crystal  system  method  remark  net GPC (Ni, 200 °C) [atoms/nm²]  net GPC (Si, 200 °C) [atoms/nm²]
thermal ALD of NiSi2 on Si-terminated NiSi2(111) from NiCp(NO), then SiH3CH3  doses: 10 Pa for 2 s then 100 Pa for 10 s, with 5 s purges  a mean-field microkinetic model on r2SCAN+rVV10//rev-vdW-DF2 (worse than guessing on published processes)  this model missed its lab check; growth from the precursor alone may be false; the model has no sink for the precursor's carbon, so any that stays limits growth; saturation is unsure, as dense layers rebuild the surface; no growth of NiSi2, with solid SiO2 favoured; that may be false, as this functional puts deposition too far uphill; not yet steady  0.059  0.056